crystal, space group, system, method, remark, energy of formation [eV/atom]
Fr8HfZrTe8, "Amm2, no. 38", -, vdW-DF2, doubtful: it includes the strain energy of another functional's geometry, -1.08
Ba2PbF6, "Immm, no. 71", -, HSE06, -, -3.49
SrTa2O6, "P-31m, no. 162", -, LDA, doubtful: it includes the strain energy of another functional's geometry, -3.35
MgCdS2, "Cm, no. 8", -, SOGGA, -, -0.96
RuRh4Al5, P4/mmm, -, LDA, doubtful: it includes the strain energy of another functional's geometry, -1.03
Ti4Ir2Ru, "P-1, no. 2", -, PET-OMat-S (machine-learned potential), -, -0.77
ZrSi3S8, "P-3m1, no. 164", -, r2SCAN+D3(BJ), -, -0.90
NiTa2Se6, "C2/m, no. 12", "sheet, 1 monolayer", HSE06+D3(BJ), doubtful: it includes the strain energy of another functional's geometry, -0.62
W2SeTe3, Pmc21, "sheet, 1 layer", PET-MAD-S 1.6 (machine-learned potential), doubtful: it includes the strain energy of another functional's geometry, -0.19
Co4ZnGa3, "R-3m, no. 166", -, r2SCAN, -, -0.14
Hf3Mn3GaSb2, P-62m, -, PBEsol, -, -0.01
MnFe2Ge, "Fm-3m, no. 225", -, r2SCAN, doubtful: it includes the strain energy of another functional's geometry, 0.10
CuGeNO, "Pmc2_1, no. 26", -, SOGGA, doubtful: it includes the strain energy of another functional's geometry, -0.59
KCuFCl2, "I4/mcm, no. 140", -, SevenNet-l3i5 (machine-learned potential), -, -1.44
CaPdF5, "C2/c, no. 15", -, r2SCAN, -, -2.63
NaCl-type CeO, -, -, PBEsol, -, -2.94
Ga3Al2P4Sb, "Cm, no. 8", -, PBEsol, -, -0.38
Ag12Al5Ga, "P-62m, no. 189", -, PET-OMat-S (machine-learned potential), -, -0.08
Fe2PtNi, I4/mmm, -, HSE06, doubtful: it includes the strain energy of another functional's geometry, -0.38
Cs2PbBr4, "C2/m, no. 12", -, LDA, doubtful: it includes the strain energy of another functional's geometry, -1.66
CsK3Sc2In2O8, C2/m, -, r2SCAN, -, -2.36
Na2Sb2SeS3, "Pm, no. 6", -, r2SCAN, -, -0.75
Pt7Ag4, C2/m, -, HSE06, doubtful: it includes the strain energy of another functional's geometry, -0.04
BaMg2Ag2Ga2, "R-3m, no. 166", -, r2SCAN+SOC, doubtful: it includes the strain energy of another functional's geometry, -0.29